1. SrNiIrO₆ (P312): r2SCAN+U largest local moment 1.05 μB, spontaneous magnetization 0.00 T, ferromagnetic stabilization energy relative to the lowest competing magnetic order -14 meV per magnetic atom
2. Mn₂Pd₂B (Cmmm): DFT (r2SCAN) largest local moment 4.40 μB, spontaneous magnetization 0.00 T, magnitude of the spin polarisation P at the Fermi energy 0.00 %, ferromagnetic stabilization energy relative to the lowest competing magnetic order -147.3 meV per magnetic atom
3. Ni₂In₂O₅ (P1): r2SCAN+U largest local moment 1.68 μB, spontaneous magnetization 0.00 T, ferromagnetic stabilization energy relative to the lowest competing magnetic order -66 meV per magnetic atom
4. Tl₂NiGeO₄ (P-1): r2SCAN+U largest local moment 1.66 μB, spontaneous magnetization 0.00 T, ferromagnetic stabilization energy relative to the lowest competing magnetic order -3.5 meV per magnetic atom
5. BiGeRuO₇ (P1): r2SCAN+rVV10 largest local moment 1.34 μB, spontaneous magnetization 0.00 T, ferromagnetic stabilization energy relative to the lowest competing magnetic order -185 meV per magnetic atom
6. KCu₂Ni₂S₃ (P4mm): DFT (r2SCAN) (remark: the magnetic order is undecided) largest local moment 0.64 μB, spontaneous magnetization 0.00 T, magnitude of the spin polarisation P at the Fermi energy 0.00 %, ferromagnetic stabilization energy relative to the lowest competing magnetic order -1 meV per magnetic atom
7. vanadium dioxide (I4₁/amd): r2SCAN+U largest local moment 0.88 μB, spontaneous magnetization 0.35 T, ferromagnetic stabilization energy relative to the lowest competing magnetic order 14 meV per magnetic atom
8. MnFe₇ (Im-3m): DFT (r2SCAN) largest local moment 3.40 μB, spontaneous magnetization 2.67 T, magnitude of the spin polarisation P at the Fermi energy 57 %, ferromagnetic stabilization energy relative to the lowest competing magnetic order 25 meV per magnetic atom